Simulation summary

compound	space group	system	functional	remark	result
MnHg7S8	Fmm2	close pair	r2SCAN	-	total magnetization of the cell 9.926 Bohr magnetons; highest spin moment of any atom 4.339 Bohr magnetons; binding energy Eb of the defect pair (negative for attraction) 0.014 eV
AuScOSe	P21	neutral Se-on-Au antisite (6-fold site), calculated in a cell of 32 atoms	MS-B86bl	doubtful: the cell, or its vacuum, may be too small for this result	total magnetization of the cell 0.332 Bohr magnetons; highest spin moment of any atom 0.076 Bohr magnetons
Mg3Cd3S2Se4	P3m1	Al substituting for Cd (next to 3 S and 1 Se), 1 in 12	PBEsol	doubtful: the moment doesn't fit the electron count, so bands are partly filled on this k-mesh	total magnetization of the cell 0.556 Bohr magnetons; highest spin moment of any atom 0.035 Bohr magnetons
ZnPbS2	P3m1	neutral Pb vacancy defect (4-fold site), calculated in a cell of 32 atoms	r2SCAN+D3(BJ)	doubtful	total magnetization of the cell 0.444 Bohr magnetons; highest spin moment of any atom 0.131 Bohr magnetons